Computed values

MACE-MPA-0 (machine-learned potential) run on VRuSi [F-43m] finished: formation enthalpy = -0.36 eV atom⁻¹
MACE-MPA-0 (machine-learned potential) run on Sn2Cu3Pd3 [#166] finished: formation enthalpy = -0.27 eV atom⁻¹
DFT (PBEsol) run on NbTaZrN3 [#38] finished: formation enthalpy = -1.52 eV atom⁻¹
DFT-LDA run on SbGe2BiSe5 [P3m1] (remark: doubtful: it includes the strain energy of another functional's geometry) finished: formation enthalpy = -0.22 eV atom⁻¹
DFT-LDA run on CuAl3S3Te2 [#189] finished: formation enthalpy = -0.43 eV atom⁻¹
SevenNet-l3i5 (machine-learned potential) run on ZrTiSi2O8 [Pm] finished: formation enthalpy = -2.92 eV atom⁻¹
DFT-LDA run on Ru2ThGe2 [#139] finished: formation enthalpy = -0.71 eV atom⁻¹
rVV10 run on ordered W0.75Mo0.25SeTe [#6] finished: formation enthalpy = -0.22 eV atom⁻¹
r²SCAN+rVV10 run on Nb2CdSr3O9 [#164] finished: formation enthalpy = -2.96 eV atom⁻¹
DFT (PBEsol) run on ordered Ga2Sb0.5P1.5As [#8] finished: formation enthalpy = -0.14 eV atom⁻¹
MACE-MPA-0 (machine-learned potential) run on NiPtCoFe [#47] finished: formation enthalpy = -0.14 eV atom⁻¹
vdW-DF-cx run on rutile PtO2 finished: formation enthalpy = -0.69 eV atom⁻¹ [experiment: PtO2 (phase not stated): formation enthalpy -134 kJ/mol (298 K)]
DFT (PBE) run on TiAl2MnO6 [#146] (remark: doubtful: it includes the strain energy of another functional's geometry) finished: formation enthalpy = -2.68 eV atom⁻¹
PET-OMAD-S (machine-learned potential) run on YZn3PAs2 [P-6m2] finished: formation enthalpy = -0.33 eV atom⁻¹
DFT (PBEsol) run on NiTiGe2Si2 [#5] finished: formation enthalpy = -0.19 eV atom⁻¹
r2SCAN meta-GGA run on VWO4 [#14], spins ferromagnetic (remark: doubtful: it includes the strain energy of another functional's geometry) finished: formation enthalpy = -2.42 eV atom⁻¹